Computed values

DD-PBE0 on HSE06 geometries run on diamond cubic Si, Hf_i center, charge 0, spin 1, about C3v symmetry, nucleus: Si with 4 Si at 2.34 to 2.46 Å and 1 Hf at 2.77 Å, 2.77 Å from the atom with the most spin, mean of 3 alike (remark: the ground state is unsure; sensitive to the k-mesh) finished: net spin within the atom's Voronoi cell = 0.115 electrons